Calculated properties

triclinic Cs₅SbS₄ (space group P1, #1) by r²SCAN+rVV10 -> D_calc 3.46 g/cm3, cohesive energy (E_coh) 3.03 eV atom⁻¹
orthorhombic K₂OsCOBr₅ (space group Pnma, #62) by r²SCAN+rVV10 -> D_calc 4.31 g/cm3, formation energy ΔE_cp relative to the most competing phases -3 meV per atom, cohesive energy (E_coh) 3.95 eV atom⁻¹
CoIr2Zn (space group P-6m2) by PBEsol -> D_calc 16.15 g/cm3, total DOS at the Fermi energy 0.70 per eV per atom
AgAsS2 (space group Pc) by PBE -> D_calc 4.76 g/cm3, cohesive energy (E_coh) 3.00 eV atom⁻¹ [experiment: AgAsS2 (smithite, C2/c): density 4.88 g/cm³]
cubic Mn₄N₃ (space group Pm3̄m, #221) by r2SCAN -> D_calc 6.13 g/cm3, formation energy ΔE_cp relative to the most competing phases 55 meV per atom, cohesive energy (E_coh) 4.43 eV atom⁻¹, total DOS at the Fermi energy 0.36 per eV per atom
monoclinic Mg₇Pd (space group P2₁/m, #11) by r2SCAN -> D_calc 2.84 g/cm3, formation energy ΔE_cp relative to the most competing phases 54 meV per atom, cohesive energy (E_coh) 2.17 eV atom⁻¹, total DOS at the Fermi energy 0.27 per eV per atom
monoclinic Cs₂ZnGeO₄ (space group Pc, #7), non-spin-polarized by r²SCAN+U -> D_calc 5.38 g/cm3
monoclinic CsCoO₂ (space group P2₁, #4) by r²SCAN+U -> D_calc 5.09 g/cm3
tetragonal Cs₂CoCl₅ (space group P4/mmm, #123) by r²SCAN+U+rVV10 -> D_calc 3.31 g/cm3, formation energy ΔE_cp relative to the most competing phases 57 meV per atom
triclinic PdSiBr₇ (space group P1̄, #2) by r²SCAN+rVV10 -> D_calc 4.12 g/cm3, formation energy ΔE_cp relative to the most competing phases 47 meV per atom, cohesive energy (E_coh) 2.78 eV atom⁻¹
orthorhombic MgNi₂In₃Sn₂ (space group Amm2, #38), non-spin-polarized by r2SCAN -> D_calc 7.34 g/cm3, cohesive energy (E_coh) 3.23 eV atom⁻¹, total DOS at the Fermi energy 0.353 per eV per atom
monoclinic ordered Rb₀.₅Na₁.₅PdC₂ (space group P2₁/m, #11) by r²SCAN+rVV10 -> D_calc 3.54 g/cm3, cohesive energy (E_coh) 4.38 eV atom⁻¹